Calculated properties

| compound | space group | system | theory | result |
|---|---|---|---|---|
| tetragonal Cu<sub>5</sub>NiCo | I4mm | Pt on the Ni site, site fraction 1/5 | DFT (PBEsol) | N(E) within ~0.4 eV of E<sub>F</sub> 0.595 states/eV per atom; spin polarisation near the Fermi level -39.75 %; cell spin magnetic moment 10.17 μ_B; largest on-site spin moment 1.663 μ_B |
| monoclinic V<sub>2</sub>Hf<sub>2</sub>C<sub>3</sub> | C2/m | Y on the Hf site, site fraction 1/10 | r2SCAN meta-GGA | N(E) within ~0.4 eV of E<sub>F</sub> 0.381 states/eV per atom |
| Cs3OsO4 | I4/mmm | neutral Cs vacancy (4-fold site), 32-atom cell | DFT (PBEsol) | N(E) within ~0.4 eV of E<sub>F</sub> 0.527 states/eV per atom; spin polarisation near the Fermi level 38.35 %; cell spin magnetic moment 2.992 μ_B; largest on-site spin moment 0.408 μ_B |
| Y4SbBi3 | P2/c | neutral Y vacancy (next to 4 Bi and 2 Sb), 32-atom cell | HISS | N(E) within ~0.4 eV of E<sub>F</sub> 0.243 states/eV per atom |
| tetragonal Pt<sub>6</sub>HfSc | P4/mmm | neutral H at an interstitial site, 32 atoms per supercell | BEEF-vdW | N(E) within ~0.4 eV of E<sub>F</sub> 0.373 states/eV per atom |
| TaZrHfS<sub>6</sub> | - | isolated sheet | BEEF-vdW | N(E) within ~0.4 eV of E<sub>F</sub> 0.400 states/eV per atom |
| Ti2PdSi2 | P4/mbm | neutral Si-on-Ti antisite, 30-atom cell | HSE06 hybrid DFT | N(E) within ~0.4 eV of E<sub>F</sub> 0.389 states/eV per atom |
| monoclinic Sn<sub>3</sub>Al<sub>2</sub>Zn<sub>3</sub>N<sub>8</sub> | Pm | neutral Zn self-interstitial, 32 atoms per supercell | HSE06 hybrid DFT | N(E) within ~0.4 eV of E<sub>F</sub> 0.020 states/eV per atom |
| cubic Ru<sub>2</sub>MnAs | Fm-3m | Fe on the Ru site, site fraction 1/16 | r2SCAN meta-GGA | N(E) within ~0.4 eV of E<sub>F</sub> 0.514 states/eV per atom; spin polarisation near the Fermi level 84.73 %; cell spin magnetic moment 32.1 μ_B; largest on-site spin moment 3.586 μ_B |
| Ba2Al | I4/mmm | neutral Al vacancy, 27-atom cell | DFT (PBEsol) | N(E) within ~0.4 eV of E<sub>F</sub> 0.961 states/eV per atom |
| Pd3AuBi2Sb6 | R-3 | neutral Au-on-Bi antisite, 48-atom cell | SCAN | N(E) within ~0.4 eV of E<sub>F</sub> 0.391 states/eV per atom |
| tetragonal Ga<sub>3</sub>Zn<sub>4</sub>CuLa<sub>2</sub> | P-4m2 | neutral Ga vacancy (5-fold site), 30 atoms per supercell | r2SCAN meta-GGA | N(E) within ~0.4 eV of E<sub>F</sub> 0.471 states/eV per atom |
| B2 FeCo | - | Cu on the Fe site, site fraction 1/16 | r2SCAN meta-GGA | N(E) within ~0.4 eV of E<sub>F</sub> 0.329 states/eV per atom; spin polarisation near the Fermi level -15.42 %; cell spin magnetic moment 72.29 μ_B; largest on-site spin moment 3.067 μ_B |
| monoclinic GaInZn<sub>2</sub>Ag<sub>2</sub> | Pm | - | DFT-LDA | N(E) within ~0.4 eV of E<sub>F</sub> 0.319 states/eV per atom |
| Pd5Ag4 | I4/mmm | neutral Pd vacancy (next to 6 Ag and 6 Pd), 27-atom cell | DFT (PBEsol) | N(E) within ~0.4 eV of E<sub>F</sub> 0.728 states/eV per atom |
| Pd9CuIn2 | P4/mmm | - | optB88-vdW | N(E) within ~0.4 eV of E<sub>F</sub> 0.833 states/eV per atom |
| ScBiS2 | C2/c | (010) surface, 9.1 Å film | HSE06 hybrid DFT | N(E) within ~0.4 eV of E<sub>F</sub> 0.171 states/eV per atom |
| B20 NiSi | P2<sub>1</sub>3 | - | DFT (PBEsol) | N(E) within ~0.4 eV of E<sub>F</sub> 0.356 states/eV per atom |
| trigonal Pd<sub>3</sub>Pt<sub>3</sub>GeSi<sub>2</sub> | P3 | neutral Pt-on-Pd antisite defect, 27 atoms per supercell | r2SCAN meta-GGA | N(E) within ~0.4 eV of E<sub>F</sub> 0.205 states/eV per atom |
| rhombohedral BiRhS<sub>2</sub> | R-3m | - | DFT-LDA | N(E) within ~0.4 eV of E<sub>F</sub> 0.285 states/eV per atom |
| orthorhombic ordered V<sub>3</sub>W<sub>0.5</sub>Mo<sub>0.5</sub> | Amm2 | - | r2SCAN meta-GGA | N(E) within ~0.4 eV of E<sub>F</sub> 1.238 states/eV per atom |
| Nb3Si2 | P4/mbm | Gd substituting for Nb (4-fold site), 1 in 18 | r2SCAN meta-GGA | N(E) within ~0.4 eV of E<sub>F</sub> 0.520 states/eV per atom; spin polarisation near the Fermi level 0.11 %; cell spin magnetic moment 7.112 μ_B; largest on-site spin moment 7.099 μ_B |
| Zr2Ag | I4/mmm | In substituting for Ag, 11.1% In | DFT (PBEsol) | N(E) within ~0.4 eV of E<sub>F</sub> 0.836 states/eV per atom |
| hexagonal Rh<sub>6</sub>CaAs<sub>4</sub> | P-6m2 | neutral Rh vacancy (4-fold site), 33 atoms per supercell | HSE06 hybrid DFT | N(E) within ~0.4 eV of E<sub>F</sub> 0.341 states/eV per atom |
| hexagonal Bi<sub>3</sub>CuLa<sub>5</sub> | P6<sub>3</sub>/mcm | Hf on the La site (8-fold site), site fraction 1/20 | SG4 | N(E) within ~0.4 eV of E<sub>F</sub> 1.016 states/eV per atom |
| trigonal IrTiSi | P31m | - | r2SCAN+rVV10 | N(E) within ~0.4 eV of E<sub>F</sub> 0.570 states/eV per atom |
| rhombohedral CuCo<sub>3</sub>Nb<sub>2</sub> | R-3m | - | DFT (PBEsol) | N(E) within ~0.4 eV of E<sub>F</sub> 1.414 states/eV per atom |
| La2Ir4CuAs3 | P-4m2 | neutral As interstitial, 30-atom cell | SOGGA | N(E) within ~0.4 eV of E<sub>F</sub> 0.546 states/eV per atom |
| tetragonal Al<sub>4</sub>RhGe | I4<sub>1</sub>/amd | - | SCAN+rVV10 | N(E) within ~0.4 eV of E<sub>F</sub> 0.259 states/eV per atom |
| tetragonal Sn<sub>2</sub>Ti<sub>2</sub>Sc<sub>2</sub>O | I4/mmm | neutral O vacancy, 35 atoms per supercell | DFT-LDA | N(E) within ~0.4 eV of E<sub>F</sub> 0.929 states/eV per atom |
| HfVMo14 | Cmmm | - | r2SCAN+D3(BJ)-ATM | N(E) within ~0.4 eV of E<sub>F</sub> 0.529 states/eV per atom |
| monoclinic V<sub>2</sub>Nb<sub>3</sub>N<sub>5</sub> | Cm | - | rSCAN | N(E) within ~0.4 eV of E<sub>F</sub> 0.185 states/eV per atom |